Simulation summary

Crystal, Symmetry, System, Method, Result
rhombohedral ZnCdSn2O6, "R3, No. 146", "+3.6% [0001] uniaxial strain, lateral dimensions fixed", LDA, elastic strain energy 8.194 meV atom⁻¹; uniaxial tensile stress (negative in compression) 6.507 GPa
trigonal Hf2Zr3NbN6, "P3m1, No. 156", -, LDA, mean density of states in a window of roughly ±0.4 eV centred on EF 0.295 states/eV per atom
monoclinic Ir3Ni3Cd8, "C2/m, No. 12", "(010) biaxial strain, ε = +1.6%", PBE, volume 18.0 Å^3/atom
trigonal NbWSe2S2, "P3m1, No. 156", -, r²SCAN+rVV10, calculated energy band gap 0.00 eV
cubic Ba3GeTe4, "Pm-3m, No. 221", -, MACE-MPA-0 (machine-learned potential), K0 27 GPa
CaCu5-type LaNi5, P6/mmm, -, PBE, mean density of states in a window of roughly ±0.2 eV centred on EF 0.991 states/eV per atom; spin polarisation near the Fermi level -36.80 %; maximum atom-resolved spin moment 0.341 μB
monoclinic KNaCo4Se4, "C2/m, No. 12", "(001) biaxial strain, ε = +1.5%", r2SCAN, magnetic moment per atom 0.87 μB/atom
rhombohedral SnSi4C5, "R3m, No. 160", -, GFN1-xTB (tight binding), calculated energy band gap 1.83 eV
WMoReS6, -, "two-dimensional (2D) nanosheet, in-plane uniaxial ε = +2.4%, ⊥ shortest lattice translation", r2SCAN, in-plane transverse strain -0.695 %
orthorhombic Ru5Rh, "Pmm2, No. 25", uniaxial strain ε = +1.5% along [100], PET-OMAD-S (machine-learned potential), elastic strain energy 4.236 meV atom⁻¹; uniaxial tensile stress (negative in compression) 6.739 GPa
trigonal ScAlP2, "P3m1, No. 156", -, GW (G0W0 from PBE), calculated lowest direct bandgap 2.710 eV
tetragonal BaSrRu2O6, "P4/mmm, No. 123", -, PBE, a 4.004 Å; c lattice constant 8.000 Å; density 6.772 g/cm3; average nearest-neighbour interatomic distance 2.158 Å